Task: estimate the ωB97M-V//ωB97X-D3(BJ) result for the gas-phase dissociation AlEt2Cl⁻ → AlEt2⁻ + Cl (remark: not checked against measurements).
Answer: dissociation energy at 0 K 4.62 eV

Q: What does ωB97M-V//ωB97X-D3(BJ) give for the gas-phase dissociation Ta(NtBu)(NH2)3⁺ → Ta(NtBu)(NH2)2⁺ + NH2 (remark: not checked against measurements)?
A: The dissociation energy at 0 K is 3.09 eV.

Task: estimate the ωB97M-V//ωB97X-D3(BJ) result for the gas-phase dissociation MgEtCl⁻ → MgEt⁻ + Cl (remark: not checked against measurements).
Answer: dissociation energy at 0 K 4.50 eV

Task: estimate the ωB97M-V//ωB97X-D3(BJ) result for the fragmentation of gaseous GaCl3(NH3)⁺ to GaCl2(NH3)⁺ and a neutral Cl atom (remark: not checked against measurements).
Answer: dissociation energy at 0 K 0.87 eV

Task: estimate the ωB97M-V//ωB97X-D3(BJ) result for the MgF⁻ + Cl dissociation channel of isolated MgFCl⁻ (remark: not checked against measurements).
Answer: dissociation energy at 0 K 4.17 eV

Task: estimate the ωB97M-V//ωB97X-D3(BJ) result for the gas-phase dissociation ZrF2(NMe2)⁻ → ZrF2 + NMe2⁻ (remark: not checked against measurements; a ground state's spin is unsure).
Answer: dissociation energy at 0 K 4.22 eV

Task: estimate the ωB97M-V//ωB97X-D3(BJ) result for the reaction CoOI2⁺(g, rearranged) → CoI2(g) + O⁺(g) (remark: not checked against measurements).
Answer: dissociation energy at 0 K 7.21 eV

Task: estimate the ωB97M-V//ωB97X-D3(BJ) result for the gas-phase fragmentation of the LaF anion to F⁻ and neutral La (remark: not checked against measurements; includes a large, rough spin-orbit shift; an atom's spin-orbit lowering may be too small).
Answer: dissociation energy at 0 K 3.96 eV

Q: What does ωB97M-V//ωB97X-D3(BJ) give for the gas-phase dissociation Ga(NH2)3⁻ → Ga(NH2)2⁻ + NH2 (remark: not checked against measurements; the ion is at best metastable)?
A: The dissociation energy at 0 K is 2.07 eV.

Q: What does ωB97M-V//ωB97X-D3(BJ) give for the InClBr⁻ + Br dissociation channel of isolated InClBr2⁻ (remark: not checked against measurements)?
A: The dissociation energy at 0 K is 2.24 eV.

Task: estimate the ωB97M-V//ωB97X-D3(BJ) result for gas-phase bond cleavage in SeO2Cl2⁻ yielding SeO2Cl + Cl⁻ (remark: not checked against measurements).
Answer: dissociation energy at 0 K 2.01 eV

Q: What does ωB97M-V//ωB97X-D3(BJ) give for gas-phase bond cleavage in SOF3⁻ yielding SF3 + O⁻ (remark: not checked against measurements)?
A: The dissociation energy at 0 K is 6.83 eV.

Q: What does ωB97M-V//ωB97X-D3(BJ) give for the fragmentation pathway [GeHF3]⁺ → GeHF2 + [F]⁺ (gas phase) (remark: not checked against measurements)?
A: The dissociation energy at 0 K is 9.60 eV.

Q: What does ωB97M-V//ωB97X-D3(BJ) give for the fragmentation of gaseous SnH2(CO)⁺ to SnH(CO)⁺ and a neutral H atom (remark: not checked against measurements)?
A: The dissociation energy at 0 K is 1.45 eV.

Task: estimate the ωB97M-V//ωB97X-D3(BJ) result for the gas-phase dissociation RhMe⁺ → Rh⁺ + CH3 (remark: not checked against measurements; an atom's spin-orbit lowering may be too small).
Answer: dissociation energy at 0 K 1.87 eV

Task: estimate the ωB97M-V//ωB97X-D3(BJ) result for the gas-phase dissociation SiMe2(iPr)⁺ → SiMe2⁺ + iPr (remark: not checked against measurements).
Answer: dissociation energy at 0 K 4.02 eV

Q: What does ωB97M-V//ωB97X-D3(BJ) give for the gas-phase dissociation Sn(NMe2)2⁻ → Sn(NMe2) + NMe2⁻ (remark: not checked against measurements)?
A: The dissociation energy at 0 K is 2.51 eV.

Q: What does ωB97M-V//ωB97X-D3(BJ) give for the gas-phase dissociation Si(NH2)(OMe)⁻ → Si(OMe) + NH2⁻ (remark: not checked against measurements; more diffuse functions might bind the anion more; the ion is at best metastable)?
A: The dissociation energy at 0 K is 3.24 eV.

Q: What does ωB97M-V//ωB97X-D3(BJ) give for the breakup of free Fe(CO)2(NO)⁺ into the NO⁺ fragment ion and its neutral partner Fe(CO)2 (remark: not checked against measurements; the double hybrid and the other functionals disagree; spin-contaminated)?
A: The dissociation energy at 0 K is 4.19 eV.

Task: estimate the ωB97M-V//ωB97X-D3(BJ) result for the gas-phase dissociation ScCl2(NEtMe)⁺ (rearranged) → ScCl2 + NEtMe⁺ (rearranged) (remark: not checked against measurements).
Answer: dissociation energy at 0 K 1.03 eV

Task: estimate the ωB97M-V//ωB97X-D3(BJ) result for the gas-phase dissociation SiF3(NHtBu)⁻ → SiF2(NHtBu) + F⁻ (remark: not checked against measurements; the ion is at best metastable; a dipole-bound anion wouldn't show in this basis).
Answer: dissociation energy at 0 K 2.87 eV

Task: estimate the ωB97M-V//ωB97X-D3(BJ) result for the gas-phase dissociation CuCp(thf)⁺ → Cu(thf) + Cp⁺ (thf: tetrahydrofuran) (remark: not checked against measurements; the double hybrid and the other functionals disagree).
Answer: dissociation energy at 0 K 4.98 eV

Q: What does ωB97M-V//ωB97X-D3(BJ) give for the fragmentation of gaseous SnH2(NH2)⁺ to SnH(NH2)⁺ and a neutral H atom (remark: not checked against measurements)?
A: The dissociation energy at 0 K is 3.07 eV.

Q: What does ωB97M-V//ωB97X-D3(BJ) give for the gas-phase dissociation SO2F2⁺ → SOF2⁺ + O (remark: not checked against measurements)?
A: The dissociation energy at 0 K is 3.40 eV.